Simulation summary

(411) twin boundary in rutile TiO2 / PBEsol (remark: not checked against measurements; may depend on the cell's size; a lower structure may exist; the cut leaves faces that lie above the crystal's plain ones; the boundary is a wide layer) / work of separation: 1.35 J/m²
Sb adatom on free-standing graphene with a H-passivated six-atom pore (one ring missing), one H on each of the 6 rim atoms / RPBE on r²SCAN+rVV10 geometries (remark: not checked against measurements; assumes that the spin changes freely) / barrier to pass through the sheet from where it lands: 1.55 eV
c-boron nitride, substitutional Cu on the B site, q = -2, n$_{def}$ = 1 × 10²⁰ cm⁻³, no scattering by free carriers / r²SCAN + T-matrix and Boltzmann transport (remark: this method missed its lab check on dopants that give free carriers; the defect's scattering is probably a little low) / lattice thermal conductivity at 300 K (free paths limited by boundaries to 20 nm): 54.1 W/(m K) / lattice thermal conductivity at 300 K (free paths limited by boundaries to 100 nm): 128 W/(m K) / lattice thermal conductivity at 300 K (free paths limited by boundaries to 1000 nm): 217 W/(m K)
gaseous PtF⁻, singlet, anion of: platinum monofluoride / ωB97X-D3(BJ) / Hirshfeld charge on the Pt atom: -0.59 e / Hirshfeld charge on the F atom: -0.41 e